formula, case, theory, remark, result
bare (001) surface of C54-TiSi2, "surface Si atom (bonded to Si and 4 Ti, and to Zr of the adsorbate; level with the adsorbate-free surface's top heavy atom; one of 2 alike) beside reacted ZrCp(NMe2)3 (split into C9H17N2Zr (on Si and Ti) and C2H6N (on Ti)), surface coverage 0.64 nm⁻²", r2SCAN+rVV10, "the thin slab distorts; the surface is metastable, as it has a lower form; other products may be lower", Si–Si bond length 2.53 Å; d_min(Si–Ti) 2.60 Å; longest Si–Ti bond length 2.89 Å; length of the Si-Zr bond to the adsorbed species 2.87 Å
"Si0.5Ge0.5(100) passivated with OH on the Si end and H on the Ge end of every dimer, switching sides from one dimer to the next in the row", "surface Si atom (bonded to Si and 2 Ge, and to Si of the adsorbate; 1.6 Å below the adsorbate-free surface's top heavy atom) beside reacted Si2H6 (split into SiH3 (on Si) and H4OSi (with OH from the slab, with no bond to the surface)), surface coverage 0.82 nm⁻²", r2SCAN+rVV10, one random arrangement of the alloy; other products may be lower, Si–Si bond length 2.36 Å; d_min(Si–Ge) 2.40 Å; longest Si–Ge bond length 2.45 Å; length of the Si–Si bond to the adsorbate 2.33 Å